Simulation summary

Q: What does r²SCAN+rVV10 give for a surface Al atom (bonded to 5 O, and to S of the adsorbate; level with the adsorbate-free surface's top heavy atom) beside reacted H2S (split into SH (on Al) and H (on O)) on clean α-Al<sub>2</sub>O<sub>3</sub>(1-102) (surface coverage 0.82 nm⁻²) (remark: other products may be lower)?
A: The minimum bond distance r<sub>min</sub>(Al–O) is 1.78 angstrom, the d<sub>max</sub>(Al–O) is 2.22 angstrom and the aluminum–sulfur bond distance to the adsorbate is 2.31 angstrom.